r2SCAN+rVV10 run on rhombohedral BaGe7P12 (R-3) finished: density = 3.93 g/cm³, energy above competing phases = -31 meV/atom, cohesive energy = 3.89 eV/atom
r2SCAN+rVV10 run on AuBr2 (P-1) finished: density = 6.99 g/cm³, energy above competing phases = 2 meV/atom, cohesive energy = 2.41 eV/atom
LDA run on LaZn9Al2 (I41/amd) finished: density = 7.04 g/cm³, energy above competing phases = 24 meV/atom, states at Fermi level = 0.22 per eV per atom
r2SCAN+U run on orthorhombic MnBiO3 (Pnma) finished: density = 8.55 g/cm³, energy above competing phases = 32 meV/atom [measured: MnBiO3 (perovskite): density = 8.43 g/cm³ (from unit-cell volume)]
r2SCAN run on orthorhombic AuSi (Cmcm) finished: density = 8.49 g/cm³, energy above competing phases = 3 meV/atom, cohesive energy = 4.04 eV/atom, states at Fermi level = 0.04 per eV per atom
r2SCAN+rVV10 run on orthorhombic Zr5Ge2Bi2 (Cmce) finished: density = 8.59 g/cm³, energy above competing phases = 2 meV/atom, cohesive energy = 5.54 eV/atom, states at Fermi level = 0.60 per eV per atom
r2SCAN run on HoCoGe (Pnma) finished: density = 9.47 g/cm³, energy above competing phases = 10 meV/atom, states at Fermi level = 0.84 per eV per atom
r2SCAN+rVV10 run on orthorhombic Sn4Pd2Sr (Cmcm) finished: density = 7.91 g/cm³, energy above competing phases = 19 meV/atom, cohesive energy = 4.10 eV/atom, states at Fermi level = 0.36 per eV per atom
r2SCAN run on triclinic Cu2Pd3Li4 (P-1) finished: density = 6.64 g/cm³, energy above competing phases = 19 meV/atom, cohesive energy = 3.21 eV/atom, states at Fermi level = 0.25 per eV per atom
r2SCAN run on akimotoite (MgSiO3) (R-3) finished: density = 3.80 g/cm³, energy above competing phases = 109 meV/atom, cohesive energy = 5.94 eV/atom [measured: density = 3.81 g/cm³ (ilmenite type, from unit cell)]
r2SCAN run on BaAu3Bi3 (Pmmn) finished: density = 11.43 g/cm³, energy above competing phases = 45 meV/atom, cohesive energy = 3.09 eV/atom, states at Fermi level = 0.35 per eV per atom
r2SCAN run on orthorhombic Sr6FeC2N7 (P21212) finished: density = 4.16 g/cm³, energy above competing phases = -2 meV/atom, cohesive energy = 4.87 eV/atom
r2SCAN run on rhombohedral Cu3ErS3 (R-3) finished: density = 6.27 g/cm³, energy above competing phases = -2 meV/atom [measured: Cu3ErS3 (trigonal, P-3): density = 6.2 g/cm³ (direct density measurement)]
r2SCAN run on rhombohedral Sc2NS (R-3m) finished: density = 3.94 g/cm³, energy above competing phases = 44 meV/atom, cohesive energy = 6.06 eV/atom, states at Fermi level = 0.36 per eV per atom
r2SCAN+rVV10 run on HoZnAsO (R-3m) finished: density = 7.87 g/cm³, energy above competing phases = 17 meV/atom
r2SCAN run on Zn2OS (I-42d) finished: density = 4.88 g/cm³, energy above competing phases = 65 meV/atom, cohesive energy = 3.43 eV/atom